Computed values

LC-ωPBE-D3(BJ)/SMD//B3LYP-D4 run on Si–Si bond cleavage in SiF3-SiH3 (a cluster model of silicon) via acid hydrolysis with aqueous H3O⁺, associative pathway, 3 additional explicit waters, etchant concentration 1 mol/L (remark: this method missed its lab check; probably too high, as the hydronium must stay beside the bond) finished: Gibbs energy change ΔG for forming the prereaction complex from the separated reactants at 25 °C = 41.3 kJ mol⁻¹, ΔG‡(TS1) vs. separated reactants (Si–O formation + H transfer, 25 °C) = 102.8 kJ mol⁻¹, Gibbs free energy change for forming the intermediate adduct from the separated reactants at 25 °C = 65.8 kJ mol⁻¹, G_TS2 − ΣG(isolated reactants) at 25 °C (cleavage of the Si–Si bond and transfer of H) = 184.6 kJ mol⁻¹, product-complex free energy at 25 °C, referenced to the free reactants = -49.3 kJ mol⁻¹
HSE06 run on interstitial H near the interface of amorphous Al2O3 on β-Ga2O3(-201), 4.7 Å into the amorphous Al2O3 from interface 1, bonded to 1 O at charge +1, bonded to 2 Al at charge -1 (remark: one site in one model; a metastable level; this method missed its lab check) finished: Fermi-level position of the 0/-1 charge-state crossover above the β-Ga2O3 VBM = 3.40 eV, transition level below conduction band of β-Ga2O3 (0/-1) = 0.79 eV, E(0/-1) − EV, with EV of amorphous Al2O3 = 2.72 eV, (0/-1) charge transition level below the CBM of amorphous Al2O3 = 2.71 eV